Computed values

Compound, Case, Functional, Remark, Bulk energy of the parent phase with respect to monoclinic P21/c bulk [meV per cation]
unsupported 4-cation-layer (111) slab cleaved from ferroelectric o-HfO₂ (Pca21), "uncapped clean surfaces, c-axis polar", one-shot HSE06 on r²SCAN+rVV10 orbitals and geometries, not checked against measurements, 71.9